Task: estimate the r2SCAN+rVV10 result for MgFe3Cu2Al4 in P4/mmm.
Answer: modulus of rigidity 78 GPa and Young's modulus 189 GPa

Task: estimate the DFT (r2SCAN) result for CrNiSi in Cmcm.
Answer: modulus of rigidity 115 GPa and Young's modulus 282 GPa

Task: estimate the DFT (r2SCAN) result for VO2F in P1.
Answer: modulus of rigidity 42 GPa and Young's modulus 86 GPa

Q: What does r2SCAN+rVV10 give for Ba3PdSe4 in Pmmm?
A: The modulus of rigidity is 24 GPa and the Young's modulus is 62 GPa.

Task: estimate the DFT (r2SCAN) result for Ga2N3Ti5 in R-3m.
Answer: modulus of rigidity 123 GPa and Young's modulus 301 GPa

Q: What does DFT (r2SCAN) give for CMnV in P4/nmm?
A: The modulus of rigidity is 89 GPa and the Young's modulus is 222 GPa.

Q: What does DFT (r2SCAN) give for MnPdGe in P-62m?
A: The modulus of rigidity is 36 GPa and the Young's modulus is 97 GPa.

Task: estimate the DFT (r2SCAN) result for Sc2Pt3Si2 in Pbam.
Answer: modulus of rigidity 98 GPa and Young's modulus 249 GPa

Q: What does r2SCAN+U give for Mn3O9Sb2Sr in P6_3/mcm?
A: The modulus of rigidity is 49 GPa and the Young's modulus is 131 GPa.

Task: estimate the DFT (r2SCAN) result for Ca3Fe4LaSi4 in P4mm.
Answer: modulus of rigidity 40 GPa and Young's modulus 99 GPa

Task: estimate the r2SCAN+U+rVV10 result for Cu2CdO2 in I41/amd.
Answer: modulus of rigidity 12 GPa and Young's modulus 35 GPa

Task: estimate the DFT (r2SCAN) result for Sc2TeSe in R3m.
Answer: modulus of rigidity 47 GPa and Young's modulus 117 GPa